First-principles data

Formula, System, Functional, Remark, Mean Born charge of tin [e], Mean Born charge of zirconium [e], Mean Born charge of oxygen [e]
Sn-doped tetragonal ZrO2 (P42/nmc) with 6.25% of the cation sites substituted, "Zr30Sn2O64 SQS supercell, one configuration, matched to the polar phase's (111) plane at +2% biaxial strain, own lowest-energy orientation", r2SCAN+rVV10, "the tetragonal cell is distorted, and is tetragonal only on average", 4.41, 5.38, -2.66